{"formula": "MoW3Se6Te2", "case": "sheet, -1% uniaxial strain in its plane, at right angles to a shortest lattice vector", "xc": "DFT-PBE", "ΔE vs. the undeformed cell [meV/atom]": 1.092, "uniaxial stress as force per unit width (positive for tension) [N/m]": -1.067}
{"formula": "gallium nitride", "case": "biaxial ε∥ = +1.2%, (11-20) plane", "xc": "GFN1-xTB (tight binding)", "ΔE vs. the undeformed cell [meV/atom]": 2.276, "half-trace of the in-plane stress tensor (compression negative) [GPa]": 2.314}
{"formula": "K2ClBr", "sg": "R-3m", "case": "biaxial ε∥ = +0.5%, (0001) plane", "xc": "MACE-MPA-0 (machine-learned potential)", "ΔE vs. the undeformed cell [meV/atom]": 0.154, "half-trace of the in-plane stress tensor (compression negative) [GPa]": 0.138}
{"formula": "Sn3Se2Te", "sg": "I4/mmm", "case": "biaxial ε∥ = -1%, (100) plane", "xc": "PET-MAD-S 1.6 (machine-learned potential)", "ΔE vs. the undeformed cell [meV/atom]": 1.559, "half-trace of the in-plane stress tensor (compression negative) [GPa]": -0.852}
{"formula": "AuHgPb8", "sg": "C222", "case": "biaxial ε∥ = -1.5%, (010) plane", "xc": "vdW-DF-cx", "remark": "doubtful: it includes the strain energy of another functional's geometry", "ΔE vs. the undeformed cell [meV/atom]": -3.206}
{"formula": "InAlO3", "sg": "R3c", "case": "biaxial ε∥ = +2%, (0001) plane", "xc": "MACE-MPA-0 (machine-learned potential)", "ΔE vs. the undeformed cell [meV/atom]": 10.80, "half-trace of the in-plane stress tensor (compression negative) [GPa]": 8.047}
{"formula": "WSnS3Se", "sg": "P3m1", "case": "biaxial ε∥ = +2%, (0001) plane", "xc": "PBE+D3(BJ)", "remark": "doubtful", "ΔE vs. the undeformed cell [meV/atom]": 7.287}
{"formula": "TiCo2Al", "sg": "P4/mmm", "case": "-1.5% uniaxial strain along [001]", "xc": "SevenNet-0 (machine-learned potential)", "ΔE vs. the undeformed cell [meV/atom]": 0.646, "applied uniaxial stress (σ > 0 for tension) [GPa]": -1.070}